| formula | space group | theory | absorption of a small sphere in water (400 to 700 nm) [μm²/μm³] | absorption of a small sphere in water (700 to 1350 nm) [μm²/μm³] |
|---|---|---|---|---|
| CaPtZn₂Ge | Imm2 | r²SCAN | 28 | 5.7 |
| Ba₂Au₃ZnSb₄ | P4̄m2 | r2SCAN+rVV10 | 15 | 6.9 |